DFT results

When the reaction Ru(tmm)(CO)3 → Ru(tmm)(CO)2* + CO* (Ru(tmm)(CO)3 = tricarbonyl(trimethylenemethane)ruthenium) at a full inhibitor layer of benzaldehyde (bound by benzaldehyde → C7H5O* + ½ H2; 2.5 per nm²), less one molecule per cell, on clean ruthenium (0001) surface (A = 1.57 nm², P = 10 Pa) is calculated with transition-state theory on optB88-vdW//r²SCAN+rVV10 (remark: not checked against measurements; from a constrained structure, not a true saddle; the inhibitors move aside, over an unknown barrier; the rate leaves out the wait in a deeper state, so may be far too fast; the top may be a constrained point on the way into the layer; with estimated vibrations), the log10[k(250 °C)/s⁻¹] for the adsorbed precursor state reacting is 6.6.
When the surface step H2O* + Cl* → HCl* + OH* on the Al/Ni-terminated (110) face of NiAl is calculated with harmonic transition-state theory on r²SCAN+rVV10//rev-vdW-DF2 (remark: the same calculation in rev-vdW-DF2 missed its lab check on barriers; a lower minimum lies just before the saddle), the base-10 logarithm of the per-site forward rate constant in s⁻¹ at 200 °C and unit coverages is 4.6, the base-10 logarithm of the per-site forward rate constant in s⁻¹ at 300 °C and unit coverages is 6.2 and the base-10 logarithm of the per-site forward rate constant in s⁻¹ at 400 °C and unit coverages is 7.3.
We ran DFT-HSE06 on an adatom of O on free-standing monolayer arsenene (buckled honeycomb) and found that its most stable charge state for EF at midgap is 0.00 e and its lone stable charge state is 0.00 e.
We ran r²SCAN+rVV10 on a zero-bias (short-circuit) FE-ZrO2(001) (Pca2_1) capacitor with two LaO-terminated LaNiO3(001) contacts (8 cation planes thick, cubic perovskite LaNiO3 strained to fit the film, abrupt single-domain model, polarization counted from cubic fluorite, planes counted from the interface that the polarization points away from) (remark: not checked against measurements; the electrode is strained by up to 5.7%; an electrode reconstructed) and found that its plane-resolved DOS at E = EF in cation plane no. 7 is 4.9e-05 per eV per cation and its plane-resolved DOS at E = EF in cation plane no. 8 is 0.0014 per eV per cation.
We ran DFT-r2SCAN on Mn at the coincidence interface of Ru(0001) with β-Si3N4(0001) (solute coverage 1 atom per 1.58 nm², 25:3 coincidence cell, 30° rotation, Si3N4 strained 2.6% and 2.6%) (remark: not checked against measurements; an idealized interface, with no sites tried inside the Si3N4; includes a transfer of charge that parted faces wouldn't have) and found that its ΔE_seg (free surface) for a solute moving from a bulk Ru substitutional site onto the Si3N4 fracture surface, negative if bound is -0.97 eV.
When the aqueous conversion of [Sn(OH)(H2O)5]³⁺ (octahedral, singlet) to [Sn(OH)(H2O)6]³⁺ (pentagonal bipyramidal, singlet) (balanced with H2O(l)) is calculated with ωB97M-V/SMD//B3LYP-D4 with no outer waters (remark: not checked against measurements), the standard ΔG at 25 °C is 6.0 kJ/mol.
We ran DFT-HSE06 on an O vacancy holding one H in amorphous In-Ga-Zn oxide (In:Ga:Zn = 2:3:1) (remark: a learned potential made the glass; not checked against measurements) and found that its standard deviation of the per-H reaction energy for H uptake by the vacancy from H2 gas across sites, charge state 0 when empty, +1 when filled, EF at the conduction band minimum is 0.40 eV and its standard deviation of the per-H reaction energy for H uptake by the vacancy from H2 gas across sites, charge state +2 when empty, +1 when filled, EF at the conduction band minimum is 0.55 eV.
We ran harmonic transition-state theory on rev-vdW-DF2 on the elementary step *Al(Me-amd)Cl2 → *Al(Me-amd)Cl + *Cl on CoAl(110) (Al/Co-terminated) (Me-amd: N,N'-dimethylacetamidinate) (remark: this method missed its lab check on barriers; close to its periodic image, so may depend on the cell's size) and found that its log₁₀ of the forward rate constant kf (s⁻¹) at 200 °C is 10.3, its log₁₀ of the forward rate constant kf (s⁻¹) at 300 °C is 10.7, its log₁₀ of the forward rate constant kf (s⁻¹) at 400 °C is 11.0, its log10 of the reverse rate constant in s⁻¹ at 300 °C, per site at unit coverages is 7.0 and its log10 of the fraction of gas-phase collisions with the surface that lead to reaction at 300 °C is 0.0.